First-principles data

Compound & Space group & System & Theory & Remark & Result \\
\hline
Al2Cu & I4/mcm & Hf randomly substituted for Al, Al-site fraction 4%, overall site fraction 2.9/100 & r2SCAN on PBEsol geometries & many defects may have changed form on relaxing & density of states at the Fermi level 0.32 states/(eV atom) \\
reaction Ti(N(CH3)2)3(Cp)* → Ti(N(CH3)2)2(Cp)* + N(CH3)2* on Si/Ti-terminated C54-TiSi2(131) (axes a < b < c) & - & - & rev-vdW-DF2 & this method puts whole depositions too far uphill; an adsorbate's ring lies on the surface, and has nearly left its metal & ΔE_rxn (species adsorbed separately) -2.17 eV \\
hydroxylated (0001) slab of hexagonal La2O3 (OH coverage: 10.0 nm⁻²) & - & C atom (in C7H11HfN; bonded to H, 2 C and Hf; one of 5 alike) of the adsorbed product of the step O-H* + O-Hf(C5H5)(NMe2)2* → (O)2Hf(C5H5)(NMe2)* + HNMe2 (earlier: HfCp(NMe2)3 binds at O-H and loses NMe2 as HNMe2), adsorption density 0.83 nm⁻² & HSE06 ΔSCF on r2SCAN+rVV10 geometries & its lab check passed, but had no case like this; one of several forms of this termination; the surface is metastable, as it has a lower form; the product may have lower forms; a little less sure, as it converged slowly & C 1s binding energy (referenced to the vacuum level of the adsorbate-free surface, calibrated to one measured line) 288.89 eV \\
O-vacancy–N complex near the interface of La-doped HfO2/SiO2 on Si(001) & - & 0.2 Å into amorphous HfO2 from interface 2, the first SiO2/HfO2 interface & HSE06 hybrid DFT & one site in one model; this method missed its lab check & Fermi-contact term A_iso for N-14, atom of highest spin density, q = 0 21.3 MHz \\
4H-SiC & P63mc & Cl on C's site next to Sc on Si's site, 4H polytype, charge -1, spin 1/2, on the hexagonal site of C and the quasi-cubic site of Si, about C1 symmetry, nucleus: C with 4 Si at 1.86 to 1.90 Å, 4.37 Å from the atom with the most spin & r2SCAN on HSE06 geometries & in a test radical the isotropic part was over 25% off the all-electron value & carbon-13 contact hyperfine coupling 29.0 MHz; dipolar ¹³C hyperfine coupling constant T (A∥ = a_iso + 2T) 0.92 MHz \\
beta-Si3N4 & - & Rh_Si, defects of charge +1 at 1×10²⁰ cm⁻³, no scattering by free electrons or holes, mean over crystal directions & r2SCAN + T-matrix and Boltzmann transport & this method missed its lab check on dopants that give free carriers; the defect's scattering is probably a little low; may not be converged in the phonon mesh; this method makes the pure crystal's conductivity far too high & lattice thermal conductivity κL at 300 K including only the force-constant perturbation of the defect 87.5 W/m-K \\
gaseous PF3 & - & name: phosphorus trifluoride & G0W0@ωB97X-D3(BJ)//ωB97X-D3(BJ) & not checked against measurements & IE of occupied level 7, numbered from the top with degenerate levels merged 22.6 eV; IE of occupied level 8, numbered from the top with degenerate levels merged 38.4 eV; IE of occupied level 9, numbered from the top with degenerate levels merged 39.8 eV \\
fluorinated monoclinic HfO2(-111), with 18.3 F per nm² & - & surface F atom (bonded to 2 Hf; 0.2 Å below the adsorbate-free surface's top heavy atom) beside intact adsorbed ZrCp(NMe2)3, coverage 0.76 per nm² & HSE06 ΔSCF on r2SCAN+rVV10 geometries & its lab check passed, but had no case like this; the surface is metastable, as it has a lower form; partly dissociated, with a bond stretched by over 18%; a bond of the surface opens & F 1s binding energy (referenced to the vacuum level of the adsorbate-free surface, calibrated to one measured line) 692.62 eV \\
amorphous Ga-Zn oxide (Ga:Zn = 1:1) & - & Zn atom (with a share of the trapped electrons; neighbours O at 1.95, 1.98 and 2.08 Å; nearest metal Ga at 2.37 Å; 4.7 Å from the defect) at an O vacancy holding one H (charge -1; as H on metal; the missing O was bonded to 1 Ga and 2 Zn; nearest metals Zn at 1.5 Å, Zn at 2.1 Å, Ga at 2.7 Å, Ga at 2.9 Å and Ga at 3.4 Å) & r2SCAN meta-GGA & such values missed their lab check; a learned potential made the glass; metals trap two of the electrons & C_Q(⁶⁷Zn) 16.7 MHz; electric field gradient asymmetry parameter 0.80 \\
amorphous In-Ga oxide (In:Ga = 1:1) & - & Ga atom (bonded to 4 O; 3.71 Å from the defect) at an O vacancy (charge 0; the missing O was bonded to 1 In and 2 Ga; nearest metals Ga at 1.4 Å, In at 1.9 Å, Ga at 2.2 Å, In at 3.6 Å and Ga at 3.7 Å) & r2SCAN meta-GGA & such values missed their lab check; a learned potential made the glass & ⁷¹Ga QCC (C_Q) 33.1 MHz; electric field gradient asymmetry parameter 0.21 \\
Mo(110)/monoclinic HfO2(010)/Mo(110) heterostructure with 5.6 added O atoms per nm² and Si replacing one Hf atom & - & monoclinic HfO2 region, 10.6 Å away from the last atomic plane of the electrode at interface 2, bonded to 7×O, 9.4×10¹³ cm⁻² & LAK & one site in one model; not checked against measurements & formation energy with the Fermi level aligned to that of the electrode, using Si and hcp Hf as reference states 4.69 eV \\
a-In-Zn-O (cation ratio In:Zn = 1:5) & - & O atom (of a hydroxyl; neighbours Zn at 2.01 Å (which has 4 O), Zn at 2.10 Å (4 O), In at 2.15 Å (5 O); H at 0.997 Å; 1.0 Å from the defect) at interstitial H (charge +1; as a hydroxyl; nearest metals Zn at 2.4 Å, Zn at 2.4 Å, Zn at 2.5 Å, Zn at 2.6 Å and Zn at 2.7 Å), 1 eV broadening, energies calibrated against the measured ZnO peak & r2SCAN with half a core hole & such values missed their lab check; a learned potential made the glass; includes a lasting rearrangement of the glass & photon energy at which the O K-edge absorption cross section first reaches 0.25 Mb 533.35 eV; intensity-weighted mean energy of the O K-edge absorption (528–548 eV) 540.30 eV; position of the 1st of 3 absorption peaks at the O K edge 536.3 eV; O K-edge XAS peak position (peak 2 of 3) 538.4 eV; energy of the 3rd of 3 absorption maxima at the oxygen K edge 541.1 eV \\
bare rutile GeO2(110) & - & ordered monolayer of the phosphonic acid C4H11O3P (R-PO(OH)2 → RPO3H* + H*, R = butyl, H* on a surface anion), 3.74 molecules per nm², 2 per cell & rev-vdW-DF2 & this kind of calculation missed its lab check; sensitive to the slab's thickness; a proton has passed between the heads, so the equation gives their average form & d_SAM (top uncoated-surface atom to top adsorbate atom, excl. H) 6.0 Å \\
ordered Ga0.75Al0.25P & P-43m & Mo_i, atomically ordered alloy, each species in equilibrium with its pure elemental phase & r2SCAN with HSE06 band edges & a lower state may be missing; not checked against measurements & defect formation energy E^f for a mid-gap Fermi level 3.42 eV; most stable charge state with the Fermi level at midgap 0.00 e \\
H_i in the interfacial region of SiO2 on Ge(001) & - & 7.2 Å from interface 2 into the Ge, 2×Ge bonds at Q = +1, 1×Ge bonds at Q = -1, EF at Ge valence-band top, chemical potential from the isolated H2 molecule & r2SCAN meta-GGA & one site in one model; not checked against measurements & E^f (q = +1) 1.34 eV; E^f (q = 0) 1.57 eV; E^f (q = -1) 1.73 eV \\
a (111) superlattice of perovskite SrTiO3 and BaZrO3 & - & 1 and 1 cation planes in turn, stress-free, space group P1, pseudocubic axes a ≤ b ≤ c, single domain at 0 K and fixed strain & GGA-PBEsol & the same calculation in r2SCAN+rVV10 missed its lab check; its symmetry isn't settled; omits the quantum motion that keeps real SrTiO3 non-polar & out-of-plane dielectric constant between fields of ±1 MV/cm 115; field-induced polarisation at E = 1 MV/cm out of plane, stiffer polarity 9.90 μC cm⁻²; Wst at 1 MV/cm out of plane, in the stiffer sense 4.53 J/cm³; induced polarisation at 1 MV/cm normal to the layers, in the softer sense 10.37 μC cm⁻²; stored energy density at 1 MV/cm applied perpendicular to the layers, softer field sense 4.37 J/cm³ \\
F/Si(100)-(2×1) (1 ML, one F per dimer atom) & - & C atom (in CF2; bonded to 2 F, and to 2 Si of the surface) of reacted CF2 (inserted into a surface Si-Si bond), adsorption density 0.85 nm⁻² & HSE06 ΔSCF on r2SCAN+rVV10 geometries & other products may be lower & C 1s binding energy (referenced to the vacuum level of the adsorbate-free surface, calibrated to one measured line) 293.83 eV \\
ZrO2 (tetragonal, P42/nmc) with 3.12% of the anions replaced by Se & - & fully relaxed Zr32O62Se2 supercell & DFT-LDA & the same calculation in r2SCAN+rVV10 missed its lab check; the tetragonal cell is distorted, and is tetragonal only on average & energy above the polar orthorhombic phase (Pca2_1) 21.8 meV per formula unit \\
Bi-for-Cu substitution in amorphous Cu50Ta50 & - & site average & r2SCAN meta-GGA & a learned potential made the glass & Bi Bader charge -0.49 e; Bader atomic volume of Bi 21.9 Å³; atomic magnetic moment of Bi 0 μB; d_min(Bi–X), X = any neighbouring atom 2.58 Å \\
tetragonal TiSrO3 & I4/mcm & Cd_Ti, charge -1, spin 1/2, about C1 symmetry, nucleus: O with 1 Ti at 1.81 Å, 1 Cd at 2.14 Å and 4 Sr at 2.58 to 3.04 Å, 5.01 Å from the atom with the most spin & r2SCAN on HSE06 geometries & this charge is never the stable one; some of the distortion may be the host's own; in a test radical the isotropic part was over 25% off the all-electron value & ¹⁷O A_iso -5.65 MHz; A_dip(¹⁷O) (A∥ = A_iso + 2A_dip) -3.02 MHz \\
Ru2Si & Pnma & C_i-Va_Ru pair, Ru vacancy (4c, nearest neighbour Si at 2.45 Å) & RPBE + defect scattering theory & not checked against measurements & orientationally averaged specific residual resistivity (dilute limit) 45.9 μΩ cm per at.% \\
reaction Mo(N(CH3)2)2* → Mo(CH3NCH2)(N(CH3)2)* + H* on Mo/Si-terminated tetragonal MoSi2(110) & - & - & harmonic transition-state theory on r2SCAN+rVV10//rev-vdW-DF2 & the same calculation in rev-vdW-DF2 missed its lab check on barriers; the barrier may be too low, as DFT didn't follow the whole path & lg(k_fwd/s⁻¹) at 200 °C 6.7; lg(k_fwd/s⁻¹) at 300 °C 7.7; lg(k_fwd/s⁻¹) at 400 °C 8.5; base-10 logarithm of the per-site reverse rate constant in s⁻¹ at 300 °C and unit coverages 6.8 \\
OH-terminated α-cristobalite SiO2(101) with 4.9 single Si-OH groups per nm² & - & band of the symmetric C-H stretch of CH2 bonded to two C (mixed with the C-H stretch of CH2 bonded to two C; one mode per cell) at the reacting site after the step O-H* + Ir(MeCp)(chd) → O-Ir(chd)* + MeCpH (chd = 1,3-cyclohexadiene), 1.6 nm² supercell & GGA-PBEsol & not checked against measurements; the product may have lower forms; rough, from few k-points & IIR per cell (in-plane, x + y) 16 km/mol \\
reaction Ir(C2H4)(Cp)* → Ir(C2H4)* + (Cp)* on Ir(100) & - & - & harmonic transition-state theory on optB88-vdW//rev-vdW-DF2 & the same calculation in rev-vdW-DF2 missed its lab check on barriers; an adsorbate's ring lies on the surface, and has nearly left its metal & lg(k_fwd/s⁻¹) at 200 °C 6.4; lg(k_fwd/s⁻¹) at 300 °C 7.5; lg(k_fwd/s⁻¹) at 400 °C 8.3 \\